Simulation summary

GaAlO3 (Cm), neutral O vacancy (site 1 of 9), 30-atom cell, from the pure elements / r2SCAN+D4 / formation enthalpy: 5.30 eV